Simulation summary

YFe₂AsF₄ (space group #5)
functional: r2SCAN+U
E_form: -2.54 eV per atom

EuPdBi (space group #186)
functional: r2SCAN
mean atomic volume: 25.6 A^3/atom

Ca(OH)Br (space group P63mc)
functional: HSE06
calculated band gap: 5.80 eV

Cs3AgO (space group P63/mmc)
functional: HSE06
calculated band gap: 2.20 eV

La₂VMoO₆ (space group #14)
functional: r2SCAN+U+rVV10
remark: the magnetic order is undecided
largest atom-resolved magnetic moment: 1.63 μB
saturation magnetic polarisation J_s: 0.09 T
ferromagnetic stabilization energy relative to the lowest competing magnetic order: -41 meV per magnetic atom

sanguite (KCuCl₃)
functional: r2SCAN+rVV10
E_form: -1.43 eV per atom
expt.: formation enthalpy = -667 kJ/mol (single crystal, 298.15 K)

YB (space group Cmcm)
functional: derived from the RPA on formation and cohesion (on PBEsol's orbitals)
RPA heat of formation per unit mass: 0.849 kJ/g

ZrBH (space group P63/mmc)
functional: PBE
bulk modulus B_0: 185 GPa

Na₃CoF₆ (space group #148), no spin
functional: r2SCAN+U
E_form: -2.70 eV per atom

ThPtGe (space group #189)
functional: r2SCAN
net spin moment: 0.00 μB per atom

RuTeSe (space group #31)
functional: HSE06
calculated band gap: 1.28 eV

Ac₂BiO₃Br₃ (space group #11)
functional: r2SCAN
net spin moment: 0.00 μB per atom

Sr₂ZnMoO₆ (space group #87)
functional: r2SCANh
E_form: -2.58 eV per atom

NaFeF4 (space group P21/c)
functional: r2SCAN+U
mass density: 3.34 g/cm^3
energy above the convex hull of competing phases: -5 meV atom⁻¹
expt.: NaFeF4 (NaNbO2F2 type, P21/c): density = 3.28 g/cm³ (single crystal, measured density)

InOH (space group #31)
functional: rev-vdW-DF2
net spin moment: 0.00 μB per atom

Ni₄P₇ (space group #146)
functional: r2SCAN
mean atomic volume: 14.4 A^3/atom